compound	symmetry	system	functional	Bader charge of the Cl atom (defect charge +2) [e]	Bader charge of the Cl atom (defect charge +1) [e]	Bader charge of the Cl atom (defect charge 0) [e]
Al8SbAs7	F-43m	Cl on Sb's site, an ordered alloy	r²SCAN	-0.94	-0.94	-0.94